First-principles data

| Crystal | Space group | System | Method | Remark | Work function [eV] |
|---|---|---|---|---|---|
| (10-10)-oriented CaY₂Ag₆ surface | P6/mmm, hexagonal | film 21.0 angstroms in thickness | r2SCAN | - | 3.75 |
| (110)-oriented TiTa₂ surface | I4/mmm, tetragonal | film 7.0 angstroms in thickness | vdW-DF-C09 | - | 4.39 |
| InSe | - | (001) film, about 9 Å thick, with Ga for the outermost In | rMS-RPBEl | - | 4.22 |
| La5Ga4Al | P4/mmm | (101) surface, 10.9 Å film | r2SCAN+SOC | - | 3.17 |
| (110)-oriented Zr₅NO₂ surface | C2/c, monoclinic | film 9.8 angstroms in thickness | MVS | - | 3.15 |
| Zr5Mo | P4/mmm | (110) surface, 4.7 Å film | r2SCAN | - | 4.00 |
| NiTa2Se6 | C2/m | sheet, 2 layers | rVV10 | - | 5.26 |
| Sc2SbSe | Pnma | (100) surface, 16.9 Å film | HISS | - | 4.30 |
| Ba8Pt3Pd2 | C2/m | (110) surface, 22.9 Å film | PBEsol | doubtful: the differences between the cells may be largely numerical noise or rounding | 2.27 |
| (110)-oriented Ag₄CuZn₅ surface | P4/mmm, tetragonal | film 8.3 angstroms in thickness | r2SCAN | - | 4.47 |
| Zr₃TiTe₈ | - | Bi incorporated on the Te sublattice (BiTe) (next to 1 Ti and 2 Zr) in a sheet, on 1 of 24 sublattice sites | PBEsol | - | 4.82 |
| (0001)-oriented ZrCu₃ surface | P6₃/mmc, hexagonal | film 8.4 angstroms in thickness | HSE06 | - | 4.08 |